formula, case, method, remark, result
adsorbate-free Si(100) with buckled Si-Si dimers in a p(2×2) arrangement, "N atom (in C3H8N; bonded to 2 C, and to Si of the surface) of the adsorbed product of the step Hf(NEtMe)4 → Hf(NEtMe)3* + NEtMe*, coverage 0.85 per nm²", PBEsol ΔSCF on r2SCAN+rVV10 geometries, "its lab check passed, but had no case like this; the product may have lower forms", "EB(N 1s) (adsorbate-free surface E_vac = 0, calibrated to one experimental line) 403.11 eV"
amorphous HfO2 with 6.7 OH groups/nm², "N atom (bonded to 2 C and Hf) of intact adsorbed HfCp(NMe2)3, coverage 0.84 per nm²", r2SCAN ΔSCF on r2SCAN+rVV10 geometries, "its lab check passed, but had no case like this; one small patch, and a learned potential made the glass; at best metastable, as a reacted form is lower; a bond of the surface opens", "EB(N 1s) (adsorbate-free surface E_vac = 0, calibrated to one experimental line) 402.19 eV"
bare β-Si3N4(0001), "surface N atom (bonded to 2 Si, and to Hf of the adsorbate; 0.4 Å below the adsorbate-free surface's top heavy atom; one of 3 alike) beside the adsorbed product of the step HfCl4 → HfCl3* + Cl*, coverage 0.67 per nm²", r2SCAN ΔSCF on r2SCAN+rVV10 geometries, "its lab check passed, but had no case like this; the surface is metastable, as it has a lower form; the product may have lower forms", "EB(N 1s) (adsorbate-free surface E_vac = 0, calibrated to one experimental line) 402.74 eV; N 1s BE shift from the substrate signal 0.11 eV; N 1s CLS in the initial-state approximation, relative to the substrate peak 0.39 eV; final-state (screening) contribution to the N 1s binding energy shift from the substrate line -0.28 eV"
bare AlN (10-10) substrate, "surface N atom (bonded to 2 Al, and to Mo of the adsorbate; 0.2 Å above the adsorbate-free surface's top heavy atom) beside reacted MoO2Cl2 (split into ClMoO2 (on Al and N) and Cl (on Al)), coverage 1.08 per nm²", PBEsol ΔSCF on r2SCAN+rVV10 geometries, "its lab check passed, but had no case like this; other products may be lower", "EB(N 1s) (adsorbate-free surface E_vac = 0, calibrated to one experimental line) 401.66 eV; N 1s BE shift from the substrate signal 0.30 eV"
amorphous Al2O3 sandwiched between TiN(001) electrodes, N atom (bonded to 5 Ti at 2.03 to 2.15 Å; in the electrode's outer plane) in a stack, LAK ΔSCF on r2SCAN geometries, "atoms' shifts narrowly missed their lab check; one small model of the interface; the stack has a lower, rebuilt form", "N 1s XPS peak position in binding energy (EF = 0, calibrated to one measured peak) 396.77 eV; N 1s binding energy shift relative to the average peak position in the electrode interior -0.30 eV"
amorphous ZrO2 between TiN(001) electrodes with 5.2 more O per nm², N atom (bonded to 5 Ti at 2.12 to 2.15 Å and 1 Zr at 2.64 Å; in the electrode's outer plane) in a stack, PBEsol ΔSCF on r2SCAN geometries, atoms' shifts narrowly missed their lab check; one small model of the interface, "N 1s XPS peak position in binding energy (EF = 0, calibrated to one measured peak) 396.91 eV; N 1s binding energy shift relative to the average peak position in the electrode interior -0.57 eV; initial-state ΔBE(N 1s) vs. mean line in the electrode interior -0.48 eV; final-state contribution to the N 1s core-level shift relative to the mean line inside the electrode -0.09 eV"
low-cristobalite SiO2(101) covered with NH2 at an areal density of 4.9 nm⁻², "surface N atom (bonded to 2 H and Si, and to Hf of the adsorbate; donating an H bond to N; 0.4 Å below the adsorbate-free surface's top heavy atom) beside the adsorbed product of the step N-H* + Hf(NEtMe)4 → N-Hf(NEtMe)3* + HNEtMe, coverage 0.61 per nm²", HSE06 ΔSCF on r2SCAN+rVV10 geometries, "its lab check passed, but had no case like this; one of several forms of this termination; the surface is metastable, as it has a lower form; the product may have lower forms", "EB(N 1s) (adsorbate-free surface E_vac = 0, calibrated to one experimental line) 403.36 eV"
gaseous (dimethylamino)silane (SiH3(NMe2)), "N atom (bonded to 2 C and Si), isolated molecule", HSE06 ΔSCF on r2SCAN+rVV10 geometries, -, binding energy Eb of the nitrogen 1s level with respect to the vacuum level on a scale anchored to one measured peak 404.37 eV; ΔBE(N 1s) vs. gas-phase NH3 (reference N bonded to 3 H) -1.15 eV
adsorbate-free Al(111), "N atom (bonded to 3 H, and to Al of the surface) of intact adsorbed NH3, coverage 0.91 per nm²", PBEsol ΔSCF on r2SCAN+rVV10 geometries, "its lab check passed, but had no case like this", BE(N 1s) relative to the Fermi edge with single-line experimental calibration 400.70 eV
adsorbate-free Ir(111), "N atom (in C2H6N; bonded to 2 C, and to 2 Ir of the surface) of the adsorbed product of the step SiMe3* → SiMe2* + Me* (earlier: SiMe3(NMe2) dissociates at its bond to NMe2), coverage 0.98 per nm²", RPBE ΔSCF on r2SCAN+rVV10 geometries, "its lab check passed, but had no case like this; the product may have lower forms", BE(N 1s) relative to the Fermi edge with single-line experimental calibration 398.75 eV
bare RuAl (110) substrate, "N atom (in C4H12N2Si; bonded to 2 C and Si, and to Al of the surface) of reacted SiH2(NMe2)2 (split into C4H12N2Si (on Al and Ru) and 2 × H (on Ru)), coverage 1.00 per nm²", r2SCAN ΔSCF on r2SCAN+rVV10 geometries, "its lab check passed, but had no case like this; other products may be lower", BE(N 1s) relative to the Fermi edge with single-line experimental calibration 398.63 eV
TiN(001)/a-HfO2/TiN(001) (+5.2 O/nm²), N atom (bonded to 1 N at 1.34 Å and 3 Ti at 1.94 to 2.01 Å; 2.6 Å from the defect's centre; 0.3 Å into the electrode from the electrode's outer plane) at interstitial F (2.3 Å into the electrode from the electrode's outer plane) in a stack, PBEsol ΔSCF on r2SCAN geometries, "atoms' shifts narrowly missed their lab check; one small model of the interface; the stack has a lower, rebuilt form; includes a wider rearrangement of the stack; atoms move off their sites; a lower structure may be missing", "N 1s XPS peak position in binding energy (EF = 0, calibrated to one measured peak) 397.60 eV; N 1s XPS peak shift on the binding-energy scale, measured from the mean position inside the defect-free electrode 0.10 eV; ΔE_init(N 1s) relative to the mean binding energy inside the electrode of the defect-free cell -0.12 eV; screening term of ΔBE(N 1s) vs. avg. BE inside the electrode without the defect 0.22 eV"
bare NiAl(110), "N atom (in N2; bonded to N, and to Ni of the surface) of reacted N2O (split into N2 (on Ni) and O (on Al and Ni)), coverage 1.08 per nm²", r2SCAN ΔSCF on r2SCAN+rVV10 geometries, "its lab check passed, but had no case like this; other products may be lower", BE(N 1s) relative to the Fermi edge with single-line experimental calibration 400.67 eV
bare Co(0001), "N atom (in N2; bonded to N) of reacted N2O (split into N2 (on Co) and O (on Co)), coverage 1.19 per nm²", PBEsol ΔSCF on r2SCAN+rVV10 geometries, other products may be lower, BE(N 1s) relative to the Fermi edge with single-line experimental calibration 398.90 eV
"gaseous N,N'-dimethyl-2,4-pentanediimine (enamine) (Hnacnac)", "N atom (bonded to 2 C; accepting an H bond from N), isolated molecule", RPBE ΔSCF on r2SCAN+rVV10 geometries, -, binding energy Eb of the nitrogen 1s level with respect to the vacuum level on a scale anchored to one measured peak 402.68 eV; ΔBE(N 1s) vs. gas-phase NH3 (reference N bonded to 3 H) -2.84 eV
"hydroxylated anatase TiO2(001), with 4.7 terminal OH per nm²", "N atom (in C6H19N2Si, which has no bond to the surface; bonded to H, 2 C and Si; donating an H bond to O) of reacted SiMe2(NMe2)2 (turned into C6H19N2Si (with H from the slab, with no bond to the surface)), coverage 0.78 per nm²", HSE06 ΔSCF on r2SCAN+rVV10 geometries, "its lab check passed, but had no case like this; the real surface's full reconstruction is left out; other products may be lower", "EB(N 1s) (adsorbate-free surface E_vac = 0, calibrated to one experimental line) 406.43 eV"